{"compound": "ZrNbNi2Ga2", "space_group": "P-62m", "method": "r2SCAN meta-GGA", "net magnetic moment μ [μB/atom]": 0.00}
{"compound": "RhVF6", "space_group": "R-3", "method": "r2SCAN+U", "net magnetic moment μ [μB/atom]": 0.00}
{"compound": "KCaBe3F9", "space_group": "P-6c2", "method": "r2SCAN0", "net magnetic moment μ [μB/atom]": 0.00}
{"compound": "BaGdF5", "space_group": "C2/c", "method": "DFT (PBE)", "net magnetic moment μ [μB/atom]": 0.00}
{"compound": "stannite Cu2MnSnSe4", "space_group": "I-42m", "method": "r2SCAN meta-GGA", "net magnetic moment μ [μB/atom]": 0.00}
{"compound": "BaReO3", "space_group": "Pm-3m", "method": "HSE06 hybrid DFT", "net magnetic moment μ [μB/atom]": 0.00}
{"compound": "Cu6TaNbSe8", "space_group": "F-43m", "method": "HSE06 hybrid DFT", "net magnetic moment μ [μB/atom]": 0.00}
{"compound": "Ba5Te3F4", "space_group": "P4/mmm", "method": "r2SCAN meta-GGA", "net magnetic moment μ [μB/atom]": 0.00}
{"compound": "NaTlO", "space_group": "P3m1", "method": "r2SCAN meta-GGA", "net magnetic moment μ [μB/atom]": 0.00}
{"compound": "CoBr2", "space_group": "P-3m1", "method": "r2SCAN+rVV10", "net magnetic moment μ [μB/atom]": 0.00}
{"compound": "Cs4PtSn4", "space_group": "P42/n", "method": "r2SCAN+rVV10", "net magnetic moment μ [μB/atom]": 0.00}
{"compound": "Ni2O3", "space_group": "R-3", "method": "HSE06 hybrid DFT", "net magnetic moment μ [μB/atom]": 0.00}
{"compound": "Sc3SnB", "space_group": "Pm-3m", "method": "DFT (PBE)", "net magnetic moment μ [μB/atom]": 0.00}
{"compound": "RbSH", "space_group": "P21/m", "method": "r2SCAN meta-GGA", "net magnetic moment μ [μB/atom]": 0.00}
{"compound": "Ag2Cr3O10", "space_group": "P1", "method": "r2SCAN+U", "net magnetic moment μ [μB/atom]": 0.00}
{"compound": "Cu3Co2O8", "space_group": "R3m", "method": "r2SCAN meta-GGA", "net magnetic moment μ [μB/atom]": 0.08}
{"compound": "KVMoF6", "space_group": "Pmmm", "method": "r2SCAN+U+rVV10", "net magnetic moment μ [μB/atom]": 0.00}
{"compound": "Sr2CrMoO6", "space_group": "I4/m", "method": "r2SCAN+U+rVV10", "net magnetic moment μ [μB/atom]": 0.00}
{"compound": "VCrAs2", "space_group": "Pmn21", "method": "DFT (PBEsol)", "net magnetic moment μ [μB/atom]": 0.00}
{"compound": "MnF4", "space_group": "Cmce", "method": "r2SCAN+U", "net magnetic moment μ [μB/atom]": 0.00}
{"compound": "KCaBiI6", "space_group": "C2", "method": "vdW-DF-cx", "net magnetic moment μ [μB/atom]": 0.00}
{"compound": "K2VO2(AsO4)", "space_group": "C2", "method": "r2SCAN meta-GGA", "net magnetic moment μ [μB/atom]": 0.00}
{"compound": "BaRhAsF", "space_group": "P4/nmm", "method": "r2SCAN meta-GGA", "remark": "the magnetic order is undecided", "net magnetic moment μ [μB/atom]": 0.10}
{"compound": "KMn2Cr2O8", "space_group": "Cm", "method": "r2SCAN meta-GGA", "net magnetic moment μ [μB/atom]": 0.00}
{"compound": "YMgAsSe", "space_group": "R3m", "method": "HSE06 hybrid DFT", "net magnetic moment μ [μB/atom]": 0.00}
{"compound": "LiBeBO3", "space_group": "C222", "method": "r2SCAN meta-GGA", "net magnetic moment μ [μB/atom]": 0.00}
{"compound": "K4NaTlO4", "space_group": "I222", "method": "r2SCAN meta-GGA", "net magnetic moment μ [μB/atom]": 0.00}
{"compound": "Pb4S3Br2", "space_group": "Cmcm", "method": "r2SCAN+rVV10", "net magnetic moment μ [μB/atom]": 0.00}
{"compound": "Lu2B4O9", "space_group": "P-1", "method": "HSE06 hybrid DFT", "net magnetic moment μ [μB/atom]": 0.00}
{"compound": "Li2ZrV2O5", "space_group": "C2/c", "method": "r2SCAN meta-GGA", "net magnetic moment μ [μB/atom]": 0.00}
{"compound": "BaIn2Se4", "space_group": "P4/nbm", "method": "r2SCAN meta-GGA", "net magnetic moment μ [μB/atom]": 0.00}
{"compound": "LiBF4", "space_group": "Pmn21", "method": "r2SCAN0", "net magnetic moment μ [μB/atom]": 0.00}